Computed values

Formula  Symmetry  System  Theory  Remark  Result  expt.
ZrTiO4  P2/c, #13  -  PW91  doubtful: it includes the strain energy of another functional's geometry  formation energy -3.3 eV/atom  ZrTiO4 (Pbcn): formation enthalpy -2024.1 kJ/mol (298 K)
HfSiC2  R3m  (11-20) surface, 9.8 Å film  PBE0@PBE  -  calculated bandgap 2.2 eV  -